Calculated properties

(0001) surface of β-Si3N4 bearing 6.0 chlorine atoms and 6.0 NH groups per square nanometer, bis(ethylcyclopentadienyl)ruthenium adsorbed, 1.50 nm² cell; transition-state theory on HSE06-D3(BJ)//r2SCAN+rVV10 (remark: not checked against measurements); Arrhenius activation energy of molecular desorption (250 °C): 0.57 eV; log10 of the rate constant of molecular desorption in s⁻¹ (150 °C): 10.3; log10 of the rate constant of molecular desorption in s⁻¹ (250 °C): 11.6; log10 of the rate constant of molecular desorption in s⁻¹ (350 °C): 12.5; log10 of the rate constant of molecular desorption in s⁻¹ (450 °C): 13.1
bare a-HfO2, HfCl4 adsorbed on a full inhibitor layer of aniline (bound by aniline → C6H6N* + H*; 1.7 per nm²), 1.19 nm² cell; transition-state theory on optB88-vdW//r2SCAN+rVV10 (remark: not checked against measurements; one patch of a glass that a learned potential made; with estimated vibrations); Arrhenius activation energy of molecular desorption (250 °C): 2.07 eV; log10 of the rate constant of molecular desorption in s⁻¹ (150 °C): -7.6; log10 of the rate constant of molecular desorption in s⁻¹ (250 °C): -2.9; log10 of the rate constant of molecular desorption in s⁻¹ (350 °C): 0.3
(101) face of α-cristobalite (SiO2) bearing 4.9 single silanol groups per square nanometer, Mo(CO)6 adsorbed, 1.63 nm² cell; transition-state theory on ωB97M-V//r2SCAN+rVV10 (remark: not checked against measurements); Arrhenius activation energy of molecular desorption (250 °C): 0.46 eV; log10 of the rate constant of molecular desorption in s⁻¹ (150 °C): 11.2; log10 of the rate constant of molecular desorption in s⁻¹ (250 °C): 12.3; log10 of the rate constant of molecular desorption in s⁻¹ (350 °C): 12.9
bare TiN(100), RuO4 adsorbed on a full inhibitor layer of methanesulfonic acid (bound by MeSO3H → CH3SO3* + ½ H2; 5.6 per nm²), less one molecule per cell,, 1.78 nm² cell; transition-state theory on optB88-vdW//r2SCAN+rVV10 (remark: not checked against measurements; with estimated vibrations); Arrhenius activation energy of molecular desorption (250 °C): 4.01 eV; log10 of the rate constant of molecular desorption in s⁻¹ (150 °C): -30.9; log10 of the rate constant of molecular desorption in s⁻¹ (250 °C): -21.8; log10 of the rate constant of molecular desorption in s⁻¹ (350 °C): -15.6
amorphous Al2O3 with 7.2 OH per nm², bis(acetylacetonato)dioxomolybdenum adsorbed on a full inhibitor layer of acetic acid (bound by AcOH + OH* → C2H3O2* + H2O; 5.4 per nm²), 1.11 nm² cell; transition-state theory on optB88-vdW//r2SCAN+rVV10 (remark: not checked against measurements; crowded by its periodic images; one patch of a glass that a learned potential made; the reference layer relaxed to a lower form; the slab has a lower form; with estimated vibrations); Arrhenius activation energy of molecular desorption (250 °C): 1.08 eV; log10 of the rate constant of molecular desorption in s⁻¹ (150 °C): 5.7; log10 of the rate constant of molecular desorption in s⁻¹ (250 °C): 8.2; log10 of the rate constant of molecular desorption in s⁻¹ (350 °C): 9.8
W(110) (clean surface), dimethylbis(methylcyclopentadienyl)hafnium adsorbed on a full inhibitor layer of aniline (bound by aniline → C6H6N* + ½ H2; 2.7 per nm²), less one molecule per cell,, 1.48 nm² cell; transition-state theory on r2SCAN+rVV10 (remark: not checked against measurements; with estimated vibrations); Arrhenius activation energy of molecular desorption (250 °C): 1.08 eV; log10 of the prefactor of molecular desorption in s⁻¹ (250 °C): 18.4; log10 of the rate constant of molecular desorption in s⁻¹ (150 °C): 5.5; log10 of the rate constant of molecular desorption in s⁻¹ (250 °C): 8.0; log10 of the rate constant of molecular desorption in s⁻¹ (350 °C): 9.6
Cu(111) (clean surface), bis(hexafluoroacetylacetonato)copper adsorbed on a full inhibitor layer of aniline (bound by aniline → C6H6N* + ½ H2; 5.4 per nm²), 1.48 nm² cell; transition-state theory on optB88-vdW//r2SCAN+rVV10 (remark: not checked against measurements; crowded by its periodic images; with estimated vibrations); Arrhenius activation energy of molecular desorption (250 °C): 1.32 eV; log10 of the rate constant of molecular desorption in s⁻¹ (150 °C): 3.1; log10 of the rate constant of molecular desorption in s⁻¹ (250 °C): 6.1; log10 of the rate constant of molecular desorption in s⁻¹ (350 °C): 8.1
Rh(111) (clean surface), MoCl5 adsorbed on a full inhibitor layer of (dimethylamino)trimethylsilane (bound by SiMe3(NMe2) → SiC5H14N* + ½ H2; 2.0 per nm²), 0.99 nm² cell; transition-state theory on rev-vdW-DF2//r2SCAN+rVV10 (remark: not checked against measurements; its electronic state is in doubt; r2SCAN+rVV10's magnetism here may be an artefact; the inhibitors move aside, over an unknown barrier; with estimated vibrations); Arrhenius activation energy of molecular desorption (400 °C): 3.41 eV; log10 of the rate constant of molecular desorption in s⁻¹ (250 °C): -14.4; log10 of the rate constant of molecular desorption in s⁻¹ (400 °C): -7.1; log10 of the rate constant of molecular desorption in s⁻¹ (550 °C): -2.5
(2×2)-O/Ru(0001) with 1/4 ML of O at hcp sites, bis(ethylcyclopentadienyl)ruthenium adsorbed on a full inhibitor layer of aniline (bound by aniline → C6H6N* + ½ H2; 4.0 per nm²), 1.76 nm² cell; transition-state theory on optB88-vdW//r2SCAN+rVV10 (remark: not checked against measurements; with estimated vibrations); Arrhenius activation energy of molecular desorption (250 °C): 0.74 eV; log10 of the rate constant of molecular desorption in s⁻¹ (150 °C): 9.4; log10 of the rate constant of molecular desorption in s⁻¹ (250 °C): 11.1; log10 of the rate constant of molecular desorption in s⁻¹ (350 °C): 12.3